| crystal | symmetry | case | theory | result |
|---|---|---|---|---|
| BaSrO2 | R-3m, rhombohedral | point defect La_Sr | HSE06 | transition level above valence band (+1/0) 4.00 eV; transition level below conduction band (+1/0) 0.00 eV |
| Sc3Hf2Si4 | P41212 | (100) surface, ending in Si over half a plane of Sc2Hf2 and ScHfSi | r2SCAN | tensile surface stress averaged over directions 1.4 N/m |
| Dy3CuGeSe7 | P6_3, hexagonal | point defect F_Se, site 6c at 0.11 0.26 0.45 | r2SCAN with HSE06 band edges | unpaired electrons (charge +1) 0.00; unpaired electrons (charge 0) 1 |
| Ni3P | Cmcm, orthorhombic | (001) face, top layer Ni, then NiP | r2SCAN | tensile surface stress averaged over directions 2.5 N/m |